First-principles data

Formula & System & Theory & Remark & E$_{a}$,des of the gaseous product at 250 °C (Arrhenius) [eV] & log₁₀ of the Arrhenius prefactor for desorption of the gaseous reaction product, in s⁻¹, at 250 °C & lg(k$_{des}$/s⁻¹) for gaseous product desorption, T = 250 °C \\
\hline
amorphous SiO$_{2}$ with 4.1 OH/nm² & reaction O-H* + Si(nPr)Cl3 → O-Si(nPr)Cl2* + HCl (Si(nPr)Cl3 = trichloro(propyl)silane), 1.45 nm² cell, gas at 10 Pa & transition-state theory on r2SCAN+rVV10 & not checked against measurements; one patch of a glass that a learned potential made; the slab has a lower form & 0.39 & 15.1 & 11.3 \\